harmonic transition-state theory on optB88-vdW//rev-vdW-DF2 gives the reaction Mo(CH2CHCH2)Cp(CO)2* → Mo(CH2CHCH)Cp(CO)2* + H* on Mo(110) precovered with 4.6 O per nm² (A = 1.75 nm²) (remark: the same calculation in rev-vdW-DF2 missed its lab check on clean surfaces' barriers; may be too fast, as any rise to the separated fragments isn't counted) a decadic logarithm of the forward rate coefficient in s⁻¹ at 200 °C of 8.8, a decadic logarithm of the forward rate coefficient in s⁻¹ at 300 °C of 9.6 and a decadic logarithm of the forward rate coefficient in s⁻¹ at 400 °C of 10.2.
PBEsol on HSE06 geometries gives a F–N defect pair (F_O–N_O) in monoclinic ZrO₂ (charge -1, spin 1/2, on the O site with 4 Zr at a mean 2.21 Å and the O site with 3 Zr at a mean 2.09 Å, about C1 symmetry, nucleus: Zr with 7 O at 2.05 to 2.30 Å, 3.3 Å from the atom with the most spin) (remark: hardly checked against measurements for such a metal; the orbital term is left out, and may be large; the isotropic part lacks core polarization) a Zr-91 spin-dipolar hyperfine constant A_dip (A∥ = A_iso + 2A_dip) of -2.17 MHz.
r2SCAN+rVV10 predicts that the (010) surface of brookite (Pbca) TiO2 (long axis a, with water at a chemical potential of -1.0 eV from a free molecule's energy at 0 K, lowest termination found) (remark: this method missed its lab check) has a surface energy of 1.04 J/m2.
transition-state theory on r2SCAN+rVV10 gives one Ti adatom at the A step of Re(0001), the step with a square microfacet (remark: this method missed its lab check on barriers; only a scale, as the barrier is under 3 kT) an on-terrace surface-diffusion hopping rate per path at 250 °C of 2.4e+11 s⁻¹ and an on-terrace surface-diffusion hopping rate per path at 400 °C of 3.9e+11 s⁻¹.
rev-vdW-DF2 gives the band of the symmetric C-H stretch of CH3 bonded to O (2 modes per cell) at the reacting site after the step O-H* + SiPh(OMe)3 → O-SiPh(OMe)2* + MeOH on hydroxylated α-Al₂O₃(0001) with a bridging OH density of 15.3 nm⁻² (simulation cell of 1.4 nm²) (remark: not checked against measurements; the product may have lower forms) a surface-normal component of the infrared intensity per cell of 53 km/mol.
HISS gives N vacancy close to the Al₀.₂₅Ga₀.₇₅N(0001)/Al₂O₃ interface (1.5 Å inside Al₀.₂₅Ga₀.₇₅N from interface 1, Al₂O₃/Al₀.₂₅Ga₀.₇₅N on the (0001) Ga face) (remark: one site in one model; shallow levels aren't counted; the defect moves or rebonds away from this site; a lower state of another sort isn't counted) a thermodynamically stable charge state for EF at the Al₀.₂₅Ga₀.₇₅N valence band maximum of 3 e and a stable charge state for the Fermi level at the Al₀.₂₅Ga₀.₇₅N conduction band minimum of -1 e.
transition-state theory with Eckart tunneling on PW6B95-D3(BJ)//ωB97X-D3(BJ) gives the gas-phase protolysis MoBr4 + CH3OH → Mo(CH3O)Br3 + HBr (remark: the same calculation in ωB97M-V missed its lab check on rates) a log₁₀[k∞(100 °C)/(cm³ molec⁻¹ s⁻¹)] of -16.6, a log₁₀[k∞(200 °C)/(cm³ molec⁻¹ s⁻¹)] of -16.0, a log₁₀[k∞(300 °C)/(cm³ molec⁻¹ s⁻¹)] of -15.5 and a log₁₀[k∞(400 °C)/(cm³ molec⁻¹ s⁻¹)] of -15.2.
r2SCAN molecular dynamics gives a primary C recoil in hexagonal SiC (space group P6₃mc) (4H stacking, 192-atom box at 0 K, single recoil event with 97.2 eV transferred to an atom bound to 4 silicon atoms on one of the crystallographically distinct sites, knock-on direction tilted about 3° from [000-1] and 3° from aiming at a bonded neighbour, with the Si atom 1.9 Å ahead lying 0.1 Å off the recoil line) a recoil atom displacement after 23.81 fs of 2.09 Å, a recoil atom displacement after 36.34 fs of 3.27 Å, a recoil atom displacement after 54.68 fs of 3.62 Å, a recoil atom displacement after 80.24 fs of 3.62 Å, a recoil atom displacement after 121.09 fs of 3.09 Å and a recoil atom displacement after 181.48 fs of 2.52 Å.
r2SCAN+rVV10 gives the etch step (*Ge)(*GeH)GeF2 + H2O(g) → (*GeH)GeF2(OH) + *GeH (H2O breaking the Ge-Ge back bond; once the site has reacted with 1 HF) on Ge(110), with one H on each top Ge atom (1.36 nm² cell) (remark: the saddle covers only part of the step; so low a frequency is only rough) a lower bound for the imaginary wavenumber at the transition state of 107 cm^-1.
LAK on r2SCAN geometries gives an O atom (bonded to 2 Ga and 1 Zn; 3.41 Å from the defect) at an O vacancy (charge +2; the missing O was bonded to 1 Ga and 2 Zn; nearest metals Zn at 2.4 Å, Zn at 2.5 Å, Ga at 3.0 Å, Zn at 3.1 Å and Ga at 3.3 Å) in amorphous In-Ga-Zn oxide (In:Ga:Zn = 1:1:2) (remark: such values missed their lab check; a learned potential made the glass) a C_Q(¹⁷O) of 4.80 MHz.
r2SCAN gives an O atom (bonded to 3 In and 1 Ga; 3.98 Å from the defect) at interstitial H (charge -1; as a hydroxyl; nearest metals Zn at 2.2 Å, Zn at 2.4 Å, Zn at 2.5 Å, In at 3.0 Å and In at 3.1 Å) in a-In–Ga–Zn–O with cation ratio In:Ga:Zn = 3:2:1 (remark: such values missed their lab check; a learned potential made the glass; the structure isn't a minimum in HSE06; it may ionize in a larger cell; metals trap two of the electrons, and in HSE06 such forms are almost never as stable as charge +1; the sign means little, as η is near 1) a C_Q(¹⁷O) of -2.54 MHz and a quadrupolar asymmetry parameter ηQ of 0.99.
transition-state theory on HSE06-D3(BJ)//r2SCAN+rVV10 gives the reaction S-H* + SiH3(NiPr2) → S-SiH3* + HNiPr2 (first ligand exchange) on zinc-blende ZnS(110) with 1 ML of H₂S (one per surface Zn), one third dissociated to SH + H (surface supercell of 1.22 nm²) (remark: r2SCAN+rVV10 missed its lab check on barriers; a barrierless path may exist; a lower path may exist; the products lie above the transition state; the reference surface relaxed to a lower form) a log₁₀ of the first-order rate constant for reaction from the adsorbed state, in s⁻¹, at 100 °C of 6.4, a log₁₀ of the first-order rate constant for reaction from the adsorbed state, in s⁻¹, at 200 °C of 7.6, a log₁₀ of the first-order rate constant for reaction from the adsorbed state, in s⁻¹, at 300 °C of 8.4 and a log₁₀ of the first-order rate constant for reaction from the adsorbed state, in s⁻¹, at 400 °C of 8.9.
r2SCAN ΔSCF on r2SCAN+rVV10 geometries gives an N atom (in C2H6N; bonded to 2 C, and to 2 Rh of the surface) of the adsorbed product of the step SiMe3* → SiMe2* + Me* (earlier: SiMe3(NMe2) dissociates at its bond to NMe2) on clean Rh(111) (at a coverage of 1.01/nm²) (remark: its lab check passed, but had no case like this; the product may have lower forms) a binding energy of the N 1s photoemission line (zero at the Fermi level, calibrated using one measured line) of 398.38 eV.
optB88-vdW//rev-vdW-DF2 predicts that the reaction Ti(N(CH3)2)2Cl2(g) + 2 SiHCl3(g) + 2 H2(g) → TiSi2(s) + 2 CH3NCH2(g) + 8 HCl(g) (remark: this method missed its lab check, putting depositions too far uphill) has a reaction energy (electronic) of 9.66 eV, a ΔG_rxn (200 °C, each gas at 1 bar) of 6.01 eV, a ΔG_rxn (300 °C, each gas at 1 bar) of 5.33 eV and a ΔG_rxn (400 °C, each gas at 1 bar) of 4.64 eV.
PBEsol on HSE06+D3(BJ) geometries gives an S vacancy with added 2 F (charge 0; 0.8 Å into the monolayer MoS2 from the interface; nearest its centre are F at 1.6 Å, S at 2.2 Å and S at 2.3 Å) in a stack of single-layer MoS₂ with an amorphous SiO₂ overlayer (remark: atoms' shifts narrowly missed their lab check; one small model of the interface) a defect-induced initial-state S 2p core-level shift for one atom 3.3 Å from the defect center of 0.19 eV, a defect-induced initial-state S 2p core-level shift for one atom 3.5 Å from the defect center of 0.16 eV, a defect-induced initial-state O 1s core-level shift for one atom 3.7 Å from the defect center of -0.38 eV, a defect-induced initial-state Mo 3d core-level shift for one atom 3.8 Å from the defect center of 0.43 eV, a defect-induced initial-state O 1s core-level shift for one atom 4.0 Å from the defect center of -2.26 eV and a defect-induced initial-state S 2p core-level shift for one atom 4.0 Å from the defect center of 0.15 eV.
r2SCAN predicts that wurtzite ZnO with Be on 25% of the cation sites ((0001) film at -1% biaxial strain, one quasi-random Zn36Be12O48 cell, uniform polarization reversal through the layered hexagonal structure) (remark: the same calculation in r2SCAN+rVV10 missed its lab check; real films switch at far lower fields) has an intrinsic coercive field from the maximum slope of the switching path, forward of 33.4 MV/cm and an intrinsic switching field from the maximum slope of the energy path, backward of 34.7 MV/cm.
PBEsol ΔSCF on r2SCAN+rVV10 geometries gives a C atom (in C4H13N2OSn; bonded to 3 H and N; C-N 1.46 Å; one of 2 alike) of the adsorbed product of the step O-Sn(NMe2)3* + H2O → O-Sn(NMe2)2(OH)* + HNMe2 (earlier: Sn(NMe2)4 binds at O-H and loses NMe2 as HNMe2) on amorphous InGaZnO₄ surface at a coverage of 6.9 OH per nm² (at a coverage of 0.86/nm²) (remark: not checked against measurements; one small patch, and a learned potential made the glass; the surface is metastable, as it has a lower form; the product may have lower forms) a C 1s BE shift vs. C bonded to 3 H and N in Sn(NMe2)4(g) of -1.27 eV.
PBEsol on HSE06 geometries predicts that C on Si's site next to Hf on Si's site in beta-Si3N4 (space group P63/m) (charge -1, spin 1/2, about Cs symmetry, nucleus: N with 1 C at 1.46 Å and 2 Si at 1.74 to 1.78 Å, 1.46 Å from the atom with the most spin, mean of 2 alike) has an isotropic part of the nitrogen-14 hyperfine tensor of 2.45 MHz, a ¹⁴N anisotropic hyperfine constant b (A∥ = a + 2b) of 2.95 MHz and an atomic spin population (Voronoi partitioning) of 0.068 electrons.
HSE06 predicts that Pt replacing Ga in GaAs (energetically preferred configuration in each charge state) (remark: the spin is unsure) has a P_min (q = +1, EF at VBM), lowest principal value of the elastic dipole tensor Pij (P > 0 for expansion) of -3.7 eV, a middle of the three eigenvalues of the elastic dipole P, charge state q = +1, Fermi level pinned at the VBM, P > 0 for expansion of -3.7 eV and a largest elastic dipole eigenvalue at charge +1, Fermi energy at the valence-band maximum (positive if the lattice expands) of 6.2 eV.
PBEsol on HSE06 geometries gives a Ca–vacancy defect pair (Ca_Ga–V_O) in monoclinic Ga₂O₃ (charge +2, spin 1/2, on the Ga site with 4 O at a mean 1.84 Å and the O site with 3 Ga at a mean 1.91 Å, about C1 symmetry, nucleus: Ga with 4 O at 1.82 to 1.85 Å, 3.33 Å from the atom with the most spin) (remark: the isotropic part lacks core polarization) a ⁶⁹Ga isotropic hyperfine coupling of -21.6 MHz and a ⁶⁹Ga anisotropic hyperfine parameter b (A∥ = a + 2b) of 0.69 MHz.
transition-state theory with Eckart tunneling on ωB97M-V//ωB97X-D3(BJ) predicts that the bimolecular gas-phase abstraction step CF₃ + Ga(C₂H₅)₃ → CHF₃ + Ga(C₂H₄)(C₂H₅)₂ has a log10 of the reaction efficiency k/k_coll at 100 °C in the high-pressure limit of -7.2, a log10 of the reaction efficiency k/k_coll at 200 °C in the high-pressure limit of -6.9, a log10 of the reaction efficiency k/k_coll at 300 °C in the high-pressure limit of -6.6 and a log10 of the reaction efficiency k/k_coll at 400 °C in the high-pressure limit of -6.4.
B3LYP-D4/C-PCM with 12 explicit outer waters gives the [Sr(C₂H₅O₇P₂)(H₂O)₇]⁻ anion in water (dodecahedral, singlet, ligand bound by 1 phosphoryl O, protonated at alcohol O and phosphoryl O; ligand, in any protonation state: 1-hydroxyethane-1,1-diphosphonate) a mean strontium–phosphoryl oxygen bond length of 2.559 Å, a d_avg(Sr–OH₂) of 2.673 Å, a number of H-bonds donated to outer-shell waters of 6 and a number of solute–outer water hydrogen bonds with the solute as acceptor of 10.
harmonic transition-state theory on optB88-vdW//rev-vdW-DF2 gives the reaction Ir(MeCp)(cod)* + O* → Ir(cyclo[C(CH2)CHCHCHCH])(cod)* + OH* on Ir(111) (cod: 1,5-cyclooctadiene) (remark: the same calculation in rev-vdW-DF2 missed its lab check on barriers; an adsorbate's ring lies on the surface, and has nearly left its metal) a log10 kb (s⁻¹ per site, unit coverages) at 300 °C of -16.3.
r2SCAN predicts that a missing oxygen atom near the interface of o-Hf₀.₅Zr₀.₅O₂(100) on a-Al₂O₃ (4.2 Å into the amorphous Al2O3 from interface 1, at a site bonded to 3 Al, Fermi level at the VBM of orthorhombic Hf0.5Zr0.5O2, against O2 molecules) (remark: one site in one model; not checked against measurements) has a ΔEf, charge state +1 of 3.90 eV and a ΔEf, charge state 0 of 6.85 eV.
harmonic transition-state theory on RPBE//rev-vdW-DF2 gives the reaction Cu(Cp)* → Cu* + (Cp)* on Al/Cu-terminated η2-CuAl(001) (axes b < c < a) a decadic logarithm of the forward rate coefficient in s⁻¹ at 200 °C of 5.5, a decadic logarithm of the forward rate coefficient in s⁻¹ at 300 °C of 6.6, a decadic logarithm of the forward rate coefficient in s⁻¹ at 400 °C of 7.4 and a log10 kb (s⁻¹ per site, unit coverages) at 300 °C of 9.1.
r2SCAN gives a threefold-coordinated Si with two O and one Ge neighbours near the SiO₂/Ge(001) interface (1.1 Å into the amorphous SiO2 from interface 2, total charge 0, reaction: Si• + HCl → Si-Cl + H) (remark: one path at one site in one model; not checked against measurements) an energy change from the isolated neutral dangling bond and gaseous HCl to the initial state of 0.37 eV, a saddle-point energy relative to the neutral dangling bond and HCl at infinite separation of 0.64 eV and an E(separated products) − E(separated reactants) of 0.16 eV.
HSE06 on r2SCAN geometries predicts that ZnO (P63mc) at a doping level of 2.6×10²¹ cm⁻³ (6.25% substitution of Zn by P) (neutral dopant superlattice, lattice fixed at the undoped r2SCAN value, Cs site, without SOC) (remark: not checked against measurements) has a shift with doping of the lowest-lying state of the split conduction band minimum (CBM) of -2.419 eV, a spectral weight of the lowest sublevel of the split CBM of 11 %, a shift of the second-lowest split CBM level upon doping of 0.283 eV and an unfolded spectral weight of the second-lowest component of the split conduction band minimum of 73 %.
transition-state theory on r2SCAN+rVV10 predicts that the reaction AlCl2* → AlCl* + Cl* (decomposition of an adsorbed fragment; the group's Cl moves to a surface Si atom that is two bonds from its site, and its Al atom bonds to a surface Si atom that is bonded to its site) at the two atoms of one dimer (Si-AlCl2 and Si-Cl) on otherwise clean Si₀.₅Ge₀.₅(001)(2×1) of an unrelaxed epilayer lattice-locked to silicon, −2.0% biaxial strain (surface supercell of 2.36 nm²) (remark: this method missed its lab check on barriers; one random arrangement of the alloy; the surface rearranged as it relaxed) has a base-10 logarithm of the barrier-crossing rate constant in s⁻¹ at 400 °C of 11.4, a base-10 logarithm of the barrier-crossing rate constant in s⁻¹ at 600 °C of 11.5, a base-10 logarithm of the barrier-crossing rate constant in s⁻¹ at 800 °C of 11.5 and a base-10 logarithm of the barrier-crossing rate constant in s⁻¹ at 1000 °C of 11.6.
HSE06 predicts that Nb replacing Sb in monoclinic BiSbTe₃ (space group P2/m) (atomically ordered alloy) has a Nb–Te nearest-neighbour bond length for charge +2 of 2.74 Å, an off-centre displacement of the Nb atom at charge +2 of 0.11 Å, a Nb–Te nearest-neighbour bond length for charge +1 of 2.82 Å, an off-centre displacement of the Nb atom at charge +1 of 0.15 Å, a Nb–Te nearest-neighbour bond length for charge 0 of 2.85 Å and an off-centre displacement of the Nb atom at charge 0 of 0.14 Å.
LC-ωPBE-D3(BJ)/SMD//B3LYP-D4 gives the aqueous reaction H2O2 + Hf(OH)3(OHfF2(OH)) → HfF2(OH)(OOH) + Hf(OH)4 (undissociated molecules at 1 mol/L in pure water, no explicit solvent) (remark: checked against only a few measurements) a G(products) − G(reactants) at 25 °C of 10.9 kJ/mol.
B3LYP-D4/C-PCM gives the transition state in the aqueous cleavage of the Ge-H bond of GeH2(SiH3)-H (a cluster model of SiGe) by water (helped by H3PO4) (3 further explicit waters, etchant at 1 mol/L, direct path with no adduct; at this point: Ge-O forms, Ge-H breaks and 2 H transfers) a Ge–H(leaving group) distance of 1.817 Å, a modulus of the imaginary frequency ωi of 710 cm^-1, an internuclear distance of the nascent Ge–O bond of 2.258 Å and an angle between the forming bond and the leaving-group bond of 174 deg.
LAK on r2SCAN geometries predicts that a Ga atom (bonded to 4 O at 1.83 to 1.87 Å) in amorphous In-Ga oxide (In:Ga = 1:1) (defect-free, quenched sample 5) (remark: such values missed their lab check; a learned potential made the glass; the sign means little, as η is near 1) has a C_Q(⁷¹Ga) of -9.1 MHz.